Al3CuAs2Te2 (P-4m2) / r2SCAN+rVV10 / total magnetic moment per atom: 0.00 Bohr magnetons per atom
NaSi (C2/c) / r2SCAN / total magnetic moment per atom: 0.00 Bohr magnetons per atom
ZnAlBS4 (I-4) / r2SCAN+rVV10 / total magnetic moment per atom: 0.00 Bohr magnetons per atom
InZr3N (Pm-3m) / r2SCAN / total magnetic moment per atom: 0.00 Bohr magnetons per atom
Ga3Nb (I4/mmm) / r2SCAN / total magnetic moment per atom: 0.00 Bohr magnetons per atom
SnS2 (R-3m) / r2SCAN+rVV10 / total magnetic moment per atom: 0.00 Bohr magnetons per atom
romarchite (SnO) / r2SCAN0 / total magnetic moment per atom: 0.00 Bohr magnetons per atom
ScInTe3 (Cmc21) / r2SCAN / total magnetic moment per atom: 0.00 Bohr magnetons per atom
AgPt5Ba12 (C2/m) / r2SCAN+rVV10 / total magnetic moment per atom: 0.00 Bohr magnetons per atom
NbBa2TlO6 (C2/m) / r2SCAN / total magnetic moment per atom: 0.00 Bohr magnetons per atom
InSbTe2 (R3m) / r2SCAN / total magnetic moment per atom: 0.00 Bohr magnetons per atom
IrTiHf (Imma) / r2SCAN / total magnetic moment per atom: 0.00 Bohr magnetons per atom
Mg2SiO4 (Fd-3m) / r2SCAN+U / total magnetic moment per atom: 0.00 Bohr magnetons per atom
Zr5As2Te4 (R-3m) / r2SCAN+rVV10 / total magnetic moment per atom: 0.00 Bohr magnetons per atom
Ag5Cl7 (P-1) / r2SCAN+rVV10 / total magnetic moment per atom: 0.00 Bohr magnetons per atom
La2Sr2O5 (C2/m) / r2SCAN / total magnetic moment per atom: 0.00 Bohr magnetons per atom
Ba4In2Te2Se5 (P4/mbm) / r2SCAN+rVV10 / total magnetic moment per atom: 0.00 Bohr magnetons per atom
ordered Bi2Te2.5Se0.5 (R-3m) / r2SCAN+rVV10 / total magnetic moment per atom: 0.00 Bohr magnetons per atom
Cr3Mn3O8 (C2/m) / r2SCAN+U / total magnetic moment per atom: 0.21 Bohr magnetons per atom
Al2CS (R-3m) / r2SCAN / total magnetic moment per atom: 0.00 Bohr magnetons per atom
CuPdCa2 (P2_1/m) / r2SCAN / total magnetic moment per atom: 0.00 Bohr magnetons per atom
Zr2As3Se (P4mm) / r2SCAN / total magnetic moment per atom: 0.00 Bohr magnetons per atom
TiTbSi (P4/nmm) / r2SCAN (remark: 4f moments left out) / total magnetic moment per atom: 0.07 Bohr magnetons per atom
La4OsSi (C2/c) / r2SCAN (remark: the magnetic order is undecided) / total magnetic moment per atom: 0.09 Bohr magnetons per atom
C5N4 (I-43m) / HSE06 / total magnetic moment per atom: 0.00 Bohr magnetons per atom
K3P (P63/mmc) / HSE06+D3 / total magnetic moment per atom: 0.00 Bohr magnetons per atom
Sc5SbTe5 (C2/m) / r2SCAN / total magnetic moment per atom: 0.00 Bohr magnetons per atom
VCe3O6 (P2_1/c) / r2SCAN+U / total magnetic moment per atom: 0.50 Bohr magnetons per atom
PtPd8Nb2 (C2/m) / r2SCAN / total magnetic moment per atom: 0.00 Bohr magnetons per atom
AgHg2BSe4 (I-4) / r2SCAN+rVV10 / total magnetic moment per atom: 0.00 Bohr magnetons per atom
Al4Zr3C6 (R-3m) / r2SCAN / total magnetic moment per atom: 0.00 Bohr magnetons per atom
SnPb3Te4 (Pm-3m) / r2SCAN+rVV10 / total magnetic moment per atom: 0.00 Bohr magnetons per atom